First-principles data

Ta2WC3 [P63/mmc] by r²SCAN → shear modulus 215 GPa, Young's modulus 536 GPa
rhombohedral I2 La2 Te1 [R-3m] by r²SCAN+rVV10 → shear modulus 9 GPa, Young's modulus 23 GPa
tetragonal Ba1 Ga1 Te5 Tl1 [I4/mcm] by r²SCAN+rVV10 → shear modulus 15 GPa, Young's modulus 38 GPa
delafossite YCuO2 [R-3m] by r²SCAN+U → shear modulus 36 GPa, Young's modulus 100 GPa
monoclinic N5 Ta1 Ti4 [C2/m] by r²SCAN → shear modulus 191 GPa, Young's modulus 474 GPa
orthorhombic cesium zirconate [Cmcm] by r²SCAN+rVV10 → shear modulus 22 GPa, Young's modulus 57 GPa
orthorhombic copper titanate [Ibca] by r²SCAN+U → shear modulus 76 GPa, Young's modulus 201 GPa
monoclinic Bi1 O12 Sm1 V2 W2 [Pc] by r²SCAN+U → shear modulus 84 GPa, Young's modulus 210 GPa